formula & case & method & remark & result \\
\hline
hydroxylated α-cristobalite SiO$_2$(101) with 4.9 single silanols per nm² & reaction O-SiMe2(NMe2)* + H → O-SiMe2(NMeCH2)* + H2 (hydrogen abstraction by a radical; following O-H* + SiMe2(NMe2)2 → O-SiMe2(NMe2)* + HNMe2; the grafted Si is bonded to one O of the surface), 1.63 nm² surface cell & r2SCAN+rVV10 & - & zero-point correction to the activation barrier (from the adsorbed state) -0.08 eV; zero-point correction to the transition-state energy (relative to the separated reactants) -0.07 eV; zero-point correction to the adsorption energy before reaction 0.01 eV; zero-point correction to the reaction energy (from the separated reactants to the separated products) -0.11 eV \\
β-Si$_3$N$_4$(0001) substrate with reactive-site densities of 6.0 NH$_2$/nm² and 6.0 NH/nm² & reaction N-AlEt2* + NH3 → N-AlEt(NH2)* + C2H6 (co-reactant's ligand exchange; following N-H* + AlEt3 → N-AlEt2* + C2H6; the grafted Al is bonded to one N and two NH2 of the surface), 1.50 nm² surface cell & r2SCAN+rVV10 & - & zero-point correction to the activation barrier (from the adsorbed state) -0.02 eV; zero-point correction to the transition-state energy (relative to the separated reactants) 0.05 eV; zero-point correction to the adsorption energy before reaction 0.07 eV; zero-point correction to the reaction energy (from the separated reactants to the separated products) 0.08 eV \\
2×1 reconstruction of the clean Si(001) surface & reaction Si3H8(g) → SiH(SiH3)2* + H* (dissociative adsorption) at the two atoms of one dimer (bare Si and bare Si), 2.36 nm² surface cell & r2SCAN+rVV10 & - & zero-point correction to the activation barrier (from the adsorbed state) -0.01 eV; zero-point correction to the transition-state energy (relative to the separated reactants) 0.00 eV; zero-point correction to the adsorption energy before reaction 0.00 eV; zero-point correction to the reaction energy (from the separated reactants to the product) 0.03 eV \\
otherwise bare Si(001)-2×1 with a single-atomic-layer Ge termination & reaction SiCl2* → SiCl* + Cl* (decomposition of an adsorbed fragment; the group's Cl moves to a surface Ge atom that is two bonds from its site) bridging the two atoms of one dimer (Ge and Ge), 2.36 nm² surface cell & r2SCAN+rVV10 & - & zero-point correction to the activation barrier -0.02 eV; zero-point correction to the reaction energy -0.01 eV \\
Mo(110) surface, no adsorbates or surface termination groups & reaction N2H4 → NHNH2* + H* (dissociative adsorption), 1.12 nm² surface cell & r2SCAN+rVV10 & - & zero-point correction to the activation barrier (from the adsorbed state) -0.18 eV; zero-point correction to the transition-state energy (relative to the separated reactants) -0.11 eV; zero-point correction to the adsorption energy before reaction 0.08 eV; zero-point correction to the reaction energy (from the separated reactants to the product) -0.08 eV \\
Cl-passivated Si(001)-(2×1) with −1.5% biaxial in-plane strain & reaction C (second layer) + Si (top layer) → C (top layer) + Si (second layer) (direct exchange between the top two layers; the two bonded atoms swap places directly, with no adatom or vacancy to help), 2.29 nm² surface cell & r2SCAN+rVV10 & - & zero-point correction to the activation barrier -0.04 eV; zero-point correction to the reaction energy 0.00 eV \\
hydroxylated (0001) surface of hexagonal La$_2$O$_3$ with 10.0 OH groups per nm² & reaction OH* + EtSH → SEt* + H2O (surface group's replacement), 1.20 nm² surface cell & r2SCAN+rVV10 & the saddle covers only a later part of the step & zero-point correction to the activation barrier (from an intermediate) -0.01 eV; zero-point correction to the transition-state energy (relative to the separated reactants) 0.10 eV \\
ZnO(10$\bar{1}$0) (wurtzite, P6_3mc, bare surface) & ligand transfer O* + SO2Cl2 → O-SO2Cl* + Cl*, which hands Cl to a top Zn atom (originally bonded to 3 O), 1.34 nm² surface cell & r2SCAN+rVV10 & - & zero-point correction to the activation barrier (from the adsorbed state) -0.02 eV; zero-point correction to the transition-state energy (relative to the separated reactants) 0.00 eV; zero-point correction to the adsorption energy before reaction 0.02 eV; zero-point correction to the reaction energy (from the separated reactants to the product) 0.04 eV \\